First-principles data

## IrWO₅ [Pnma, #62]
r2SCAN+rVV10 results
ρ: 7.51 g cm⁻³
E_hull (compound itself excluded from the hull): 250 meV atom⁻¹
atomisation energy per atom: 5.83 eV atom⁻¹
DOS(E_F): 0.25 per eV per atom

## VSe₅ [C2, #5]
r2SCAN+rVV10 results
ρ: 5.02 g cm⁻³
E_hull (compound itself excluded from the hull): 101 meV atom⁻¹
atomisation energy per atom: 3.41 eV atom⁻¹

## ZrAs₂O₅ [C2/c, #15]
r2SCAN+rVV10 results
ρ: 4.91 g cm⁻³
atomisation energy per atom: 5.44 eV atom⁻¹

## Ca₁₁La₃Sm₂O₁₄ [P4/mmm, #123]
r2SCAN0 results
ρ: 4.90 g cm⁻³
E_hull (compound itself excluded from the hull): 40 meV atom⁻¹

## cubic perovskite SrCrO₃, spin-paired calculation
r2SCAN meta-GGA results
ρ: 5.75 g cm⁻³
atomisation energy per atom: 5.30 eV atom⁻¹
DOS(E_F): 0.572 per eV per atom

## Al2RhSe5 [Pbam]
r2SCAN+rVV10 results
ρ: 5.00 g cm⁻³
E_hull (compound itself excluded from the hull): 97 meV atom⁻¹
atomisation energy per atom: 4.07 eV atom⁻¹

## Na₂BaBeI₆ [Cmc2₁, #36]
r2SCAN meta-GGA results
ρ: 3.99 g cm⁻³
E_hull (compound itself excluded from the hull): 44 meV atom⁻¹
atomisation energy per atom: 2.93 eV atom⁻¹

## BaTi₂O₄ [Cm, #8]
r2SCAN+U results
ρ: 5.47 g cm⁻³
E_hull (compound itself excluded from the hull): 28 meV atom⁻¹
DOS(E_F): 0.11 per eV per atom

## B2 ScPt
r2SCAN meta-GGA results
ρ: 11.25 g cm⁻³
atomisation energy per atom: 6.16 eV atom⁻¹
DOS(E_F): 0.543 per eV per atom

## Co₂FeRuS₅ [I4̄, #82]
r2SCAN+rVV10 results
ρ: 5.10 g cm⁻³
E_hull (compound itself excluded from the hull): 109 meV atom⁻¹
atomisation energy per atom: 4.59 eV atom⁻¹
DOS(E_F): 0.26 per eV per atom

## YCuAlP [P4̄m2, #115]
r2SCAN+rVV10 results
ρ: 4.78 g cm⁻³
E_hull (compound itself excluded from the hull): 41 meV atom⁻¹
atomisation energy per atom: 4.96 eV atom⁻¹
DOS(E_F): 0.17 per eV per atom

## Rb2SiF6 [Immm]
r2SCAN meta-GGA results
ρ: 3.30 g cm⁻³
atomisation energy per atom: 4.54 eV atom⁻¹
lab value: Rb2SiF6 (Fm-3m): density = 3.332 g/cm³

## Mg₄Si₂O₇F₂ [Imm2, #44]
r2SCAN+rVV10 results
ρ: 2.20 g cm⁻³
atomisation energy per atom: 5.74 eV atom⁻¹

## Mn2FeGa [I4/mmm]
r2SCAN meta-GGA results
ρ: 7.38 g cm⁻³
E_hull (compound itself excluded from the hull): 47 meV atom⁻¹
atomisation energy per atom: 3.60 eV atom⁻¹
DOS(E_F): 0.50 per eV per atom

## Ta₂MoO₇ [C2/c, #15]
r2SCAN+U+rVV10 results
ρ: 8.06 g cm⁻³
E_hull (compound itself excluded from the hull): 14 meV atom⁻¹

## PbSn6GeS8 [Pm]
r2SCAN+rVV10 results
ρ: 5.31 g cm⁻³
E_hull (compound itself excluded from the hull): 15 meV atom⁻¹
atomisation energy per atom: 3.79 eV atom⁻¹

## Ca₂Ga₂TaN₅ [P1, #1], spin-paired calculation
r2SCAN meta-GGA results
ρ: 6.41 g cm⁻³
atomisation energy per atom: 5.21 eV atom⁻¹

## TiAuP [P3]
r2SCAN+rVV10 results
ρ: 9.35 g cm⁻³
E_hull (compound itself excluded from the hull): 98 meV atom⁻¹
atomisation energy per atom: 4.88 eV atom⁻¹
DOS(E_F): 0.43 per eV per atom

## HgBe₃O₄ [Pna2₁, #33]
r2SCAN+rVV10 results
ρ: 5.67 g cm⁻³
E_hull (compound itself excluded from the hull): 243 meV atom⁻¹
atomisation energy per atom: 5.11 eV atom⁻¹

## Li₄RhH₄ [I4/m, #87]
r2SCAN meta-GGA results
ρ: 2.81 g cm⁻³
E_hull (compound itself excluded from the hull): -14 meV atom⁻¹
atomisation energy per atom: 2.80 eV atom⁻¹
DOS(E_F): 0.13 per eV per atom
lab value: density = 2.707 g/cm³ (tetragonal, single crystal, single-crystal X-ray diffraction)

## Ba4CoFeN4 [P4/mmm]
r2SCAN meta-GGA results
ρ: 4.24 g cm⁻³
E_hull (compound itself excluded from the hull): 200 meV atom⁻¹
atomisation energy per atom: 4.15 eV atom⁻¹
DOS(E_F): 0.15 per eV per atom

## C40 CrSi₂
r2SCAN meta-GGA results
ρ: 5.17 g cm⁻³
atomisation energy per atom: 4.52 eV atom⁻¹
lab value: density = 5 g/cm³ (C40, pycnometry)

## Li₄Ni₃Pd₃Nb₂O₁₆ [P1, #1]
r2SCAN+U results
ρ: 5.44 g cm⁻³
E_hull (compound itself excluded from the hull): 58 meV atom⁻¹

## Ba3Ru2P4 [P21]
r2SCAN meta-GGA results
ρ: 5.19 g cm⁻³
E_hull (compound itself excluded from the hull): 44 meV atom⁻¹
atomisation energy per atom: 4.69 eV atom⁻¹
DOS(E_F): 0.24 per eV per atom